Simulation summary

InPdMg5 (P4/mmm) by optB86b-vdW → electronic density of states near the Fermi level (within about 0.4 eV) 0.352 states/eV per atom
MoZr2Ge6 (C222), (001) surface, 20.6-Å-thick slab by HSEsol (remark: doubtful: it includes the strain energy of another functional's geometry) → surface energy per unit area 1.77 J m-2